Computed values

When the pre-reactive complex in the gas-phase reaction of IrCl3 with HN(CH3)2 forming Ir(N(CH3)2)Cl2 and HCl (spin multiplicity 3) is calculated with r2SCAN-D4//ωB97X-D3(BJ) (remark: not checked against measurements; strong spin-orbit coupling is left out), the enthalpy at 298 K relative to the separated reactants is -186.7 kJ/mol. We ran harmonic transition-state theory on r2SCAN+rVV10//rev-vdW-DF2 on the reaction CH3OH* → CH2OH* + H* on Ir(100) (remark: the same calculation in rev-vdW-DF2 missed its lab check on barriers) and found that its log10 of the forward rate constant in s⁻¹ (200 °C) is 8.2, its log10 of the forward rate constant in s⁻¹ (300 °C) is 8.8, its log10 of the forward rate constant in s⁻¹ (400 °C) is 9.3, its log10 of the backward rate constant in s⁻¹ (300 °C, per site at unit coverages) is 3.4 and its log10 of the reaction probability per collision from the gas (300 °C) is -0.2. When wurtzite-type AlN with calcium substituted on 25% and germanium on 25% of the cation sites (zero stress, one Al24Ca12Ge12N48 SQS supercell, best unconstrained minimum-energy path found for switching 48 f.u.) is calculated with r2SCAN+rVV10 (remark: not checked against measurements), the switching barrier is 42.5 meV per formula unit. We ran HSE06 on r2SCAN geometries on an O atom (bonded to 3 Ga and 1 Zn; 3.00 Å from the defect) at an O vacancy holding one H (charge +1; as H on metal; the missing O was bonded to 1 In and 2 Ga; nearest metals Ga at 1.8 Å, In at 2.3 Å, Zn at 2.8 Å, Zn at 2.8 Å and Zn at 3.1 Å) in amorphous In-Ga-Zn oxide (In:Ga:Zn = 1:2:1) (remark: such values missed their lab check; a learned potential made the glass) and found that its quadrupole coupling C_Q of ¹⁷O is 3.61 MHz. We ran r2SCAN+rVV10 on Ni4 adsorbed on clean wurtzite ZnO(10-10) (lowest-energy structure found, unreacted with the surface) (remark: this method missed its lab check; the program warned about an electronic state; the flat form isn't level) and found that its energy per atom relative to the bulk metal is 1.58 eV, its binding energy per atom against free atoms (positive if bound) is 3.27 eV and its energy to split into adsorbed clusters of 2 and 2 atoms is 0.74 eV. When vacancy-mediated zinc diffusion in tungsten monocarbide (WC) (space group P-6m2, #187) (on the C sublattice, in a pair with one C vacancy) is calculated with PBEsol on r2SCAN geometries (remark: the same calculation in r2SCAN missed its lab check), the activation energy of diffusion at a fixed vacancy concentration is 2.35 eV. We ran LAK on r2SCAN geometries on a Zn atom (neighbours O at 1.86, 1.87 and 1.97 Å; nearest metal Zn at 2.91 Å; 2.49 Å from the defect) at an O vacancy (charge +2; the missing O was bonded to 4 Zn; nearest metals Zn at 1.9 Å, Zn at 2.2 Å, Zn at 2.5 Å, Zn at 2.5 Å and Zn at 3.3 Å) in amorphous indium zinc oxide with an atomic In:Zn ratio of 1:5 (remark: such values missed their lab check; a learned potential made the glass) and found that its quadrupole coupling C_Q of ⁶⁷Zn is 52.6 MHz and its field-gradient asymmetry η is 0.48. When the dissociation of adsorbed Hf(N(CH3)2)(Cp) into adsorbed Hf(N(CH3)2) and adsorbed Cp on the Hf/N-terminated HfN(100) surface is calculated with harmonic transition-state theory on r2SCAN+rVV10//rev-vdW-DF2 (remark: the same calculation in rev-vdW-DF2 missed its lab check on barriers; close to its periodic image, so may depend on the cell's size), the log10 of the forward rate constant in s⁻¹ (200 °C) is -8.0, the log10 of the forward rate constant in s⁻¹ (300 °C) is -4.3, the log10 of the forward rate constant in s⁻¹ (400 °C) is -1.6 and the log10 of the backward rate constant in s⁻¹ (300 °C, per site at unit coverages) is 6.0. When the open ledge along [11-2] on the (111) surface terminated by the N layer of titanium(III) nitride (TiN) (space group Fm-3m, #225) (unreconstructed single-layer step, (7 11 9) vicinal, 13.4 Å terraces, second-lowest-energy PBEsol edge termination at midway chemical potentials, least-coordinated atom N with 2 neighbours, stoichiometric) is calculated with RPBE on rescaled PBEsol geometries (remark: such dipoles came out smaller than the few measured ones), the step dipole moment per period (positive if it lowers the work function) is 0.786 D. We ran r2SCAN+rVV10 on CO_S substitutional complex in monolayer 1T-HfS2 without substrate (remark: the same atoms are lower as another defect; such values missed their lab check) and found that its transition level above valence band (0/-1) is 1.21 eV, its transition level below conduction band (0/-1) is 0.42 eV, its transition level relative to the vacuum level (0/-1) is -5.50 eV, its transition level above valence band (+2/0) is 0.70 eV, its transition level below conduction band (+2/0) is 0.93 eV and its transition level relative to the vacuum level (+2/0) is -6.01 eV. When a N3≡Ga• dangling bond near the SiO2/GaN polar-face interfaces (0.7 Å into the GaN from interface 1, the Ga face, (0001), of GaN against SiO2, total charge 0, reaction: among the atoms of Ga-H + H′2, a step that breaks Ga-O, Ga-H and H-H and forms Ga-H and H-H) is calculated with HISS + transition-state theory with a kT/h prefactor (remark: one path at one site in one model; a more direct path may be much lower; not checked against measurements), the log10 of the zero-point-corrected forward rate per second (at 125 °C) is 1.0 and the log10 of the zero-point-corrected forward rate per second (at 400 °C) is 6.1. We ran LAK on r2SCAN geometries on an In atom (bonded to 5 O; 3.08 Å from the defect) at an O vacancy holding one H (charge -1; as H on metal; the missing O was bonded to 2 In and 1 Ga; nearest metals Ga at 1.6 Å, In at 1.9 Å, In at 2.4 Å, In at 3.1 Å and Ga at 3.1 Å) in amorphous In-Ga oxide (In:Ga = 2:1) (remark: such values missed their lab check, which had only other elements; a learned potential made the glass; metals trap two of the electrons, and in HSE06 such forms are almost never as stable as charge +1) and found that its quadrupole coupling C_Q of ¹¹⁵In is -180 MHz. When nickel in an interstitial position in bixbyite diindium trioxide (space group Ia-3, #206) (+4 charge state, excluding phonon scattering by free carriers) is calculated with PBEsol (partly with r2SCAN force constants) + T-matrix and Boltzmann transport (remark: the same calculation in r2SCAN missed its lab check on dopants that give free carriers; the defect's scattering is probably a little low; rough, as it's largely extrapolated to long waves), the lattice thermal conductivity at 300 K (1e21 defects/cm³) is 3.31 W/(m K). When an Al vacancy near the interface of SiO2 on the polar faces of Al0.25Ga0.75N (3.1 Å into the Al0.25Ga0.75N from interface 1, the metal face, (0001), of Al0.25Ga0.75N against SiO2, at a site bonded to 4 N) is calculated with r2SCAN (remark: one site in one model; one charge is only metastable; the defect moves or rebonds away from this site; a broken-symmetry spin state; the same calculation in HSE06 missed its lab check), the transition level above valence band of Al0.25Ga0.75N (+2/+1) is -0.12 eV. We ran rev-vdW-DF2//r2SCAN+rVV10 on the reaction Mg(C5H5)2(g) → MgC5H5* + C5H5* (dissociative adsorption; MgC5H5 goes to the Ga atom and C5H5 to the As atom) at two top atoms that face each other across a trough (bare Ga and bare As) on clean GaAs(110) surface (1.35 nm² surface cell) (remark: r2SCAN+rVV10 missed its lab check on barriers; a lower path may exist) and found that its activation barrier (from an intermediate) is 2.04 eV, its transition-state energy (relative to the separated reactants) is 1.25 eV, its reverse barrier is 0.44 eV and its overall barrier (largest rise from any state to a later one) is 2.04 eV. When SiHI2 adsorbed on the I-precovered (5.2 nm⁻²), Ni/Si-terminated NiSi(111) surface (surface cell area 1.16 nm²) is calculated with RPBE//rev-vdW-DF2 (remark: the same calculation in rev-vdW-DF2 missed its lab check on clean surfaces; the layer rearranges into a higher form than its reference, and a lower one may exist; an adsorbed state may be short-lived), the formation energy (against HI(g), SiH4(g) and H2(g)) is 0.16 eV and the change in adsorption energy from the clean surface (positive if weaker) is 1.83 eV.